tetragonal BaCa₃Pd (space group #107), Co-on-Pd substitution, site fraction 1/5 | HSE06 | computed gap between filled and empty levels 0.000 eV
orthorhombic NbWB (space group #63) | PBEsol | lowest optical phonon at the zone centre (negative if imaginary) 149.2 cm⁻¹
IrPdPtAgO6 (space group R3) | r²SCAN+D3(BJ)-ATM | density of states within about 0.4 eV of the Fermi level 0.577 states/eV per atom
pyrochlore Sc₂Mn₂O₇, Ti-on-Sc substitution, site fraction 1/8 | r²SCAN+rVV10 (remark: doubtful: the cell isn't fully relaxed) | substitution energy 2.08 eV
rhombohedral cesium hexafluoroaurate (space group #166), (11-20)-oriented surface, 8.1 Å thick | HSE12 | computed smallest direct gap 5.394 eV
Nb2VAu (space group P4/mmm), (110) surface, 11.4 Å film | r2SCAN | surface energy 1.94 J/m²
Ru2Co2NiSi10, (110) film, about 9 Å thick (on the ordered crystal's own axes), with W for the outermost Co | PBEsol | mean distance to the nearest neighbour 2.326 Å | height between the outermost atoms 8.834 Å | distance from a replaced site to the nearest atom of the rest of the film 2.392 Å
trigonal BaGaGeH (space group #156), (11-20)-oriented surface, 8.6 Å thick | MACE-MPA-0+D3(BJ) (machine-learned potential) | surface energy 0.86 J/m²
monoclinic Sc₂AlNbO₇ (space group #8), (010)-oriented surface, 8.9 Å thick | r²SCAN+rVV10 | ionization energy 6.69 eV
Pd2Ni12Ge7 (space group P-6), neutral Ge vacancy (site 1 of 3), 42-atom cell | r²SCAN+rVV10 | density of states within about 0.4 eV of the Fermi level 0.566 states/eV per atom
monoclinic Pt₂NiCuAl₆ (space group #8), (010)-oriented surface, 4.1 Å thick | r2SCAN (remark: doubtful) | density of states within about 0.2 eV of the Fermi level 0.443 states/eV per atom
rhombohedral Fe₄Co₃Ni (space group #166), neutral Co vacancy (site 2 of 2), relative to the pure elements, supercell of 32 atoms | MACE-MPA-0 (machine-learned potential) | formation energy 1.66 eV
orthorhombic SrPbHf₂O₆ (space group #38), Au-on-Pb substitution, site fraction 1/4 | HSE06 | computed widest gap near the Fermi level 2.062 eV | computed gap between filled and empty levels 2.062 eV | net spin moment of the cell 1 μB | largest spin moment on one atom 0.548 μB
cubic ScNi₂Sb (space group #225), Ga-on-Sb substitution, site fraction 1/8 | PET-OMAD-S (machine-learned potential) | substitution energy -0.22 eV
monoclinic Ir₄Al₂InSn₃ (space group #6) | r2SCAN | density of states within about 0.4 eV of the Fermi level 0.298 states/eV per atom | energy of mixing from Ir4In3Sn3 and Ir4Al3Sn3 in the P2/m structure -2.691 meV/atom
monoclinic Al₂TaNbO₈ (space group #8) | SevenNet-l3i5 (machine-learned potential) | shear modulus (Hill average) 71.75 GPa | Young's modulus (Hill average) 189.5 GPa | Poisson's ratio (Hill average) 0.321
rhombohedral Mn₂₁Au₂C₆ (space group #160), near configuration | r2SCAN (remark: doubtful: it includes the strain energy of another functional's geometry) | interaction energy of the pair (negative for attraction) -0.516 eV
tetragonal ScV₂ (space group #139), (101)-oriented surface, 9.0 Å thick | HSE06 | work function 3.54 eV
orthorhombic SrAu₂SnSe₄ (space group #23), (010)-oriented surface, 19.7 Å thick | PET-MAD-S 1.6 (machine-learned potential) | surface energy 0.27 J/m²
monoclinic Rb₂Li₂PbO₄ (space group #12) | r2SCAN | lattice constant a 12.33 Å | lattice constant b 3.431 Å | lattice constant c 6.503 Å | density 5.827 g/cm³ | mean distance to the nearest neighbour 2.199 Å | β of the conventional cell 109.2 °
Cu3Ge (space group P63/mmc), Ag substituting for Cu, 1 in 18 | SevenNet-0 (machine-learned potential) | substitution energy 0.38 eV
TaNb2WC4 (space group R3m) | HSE06 | density of states within about 0.2 eV of the Fermi level 0.292 states/eV per atom
monoclinic WVS₂Se₂ (space group #6), neutral antisite vanadium on the W sublattice (site 2 of 2), relative to the pure elements, supercell of 24 atoms | PBEsol (remark: doubtful: it includes the strain energy of another functional's geometry) | formation energy -0.18 eV
hexagonal Zn₄Al₃ (space group #176) | PBEsol | volume 15.3 Å³ per atom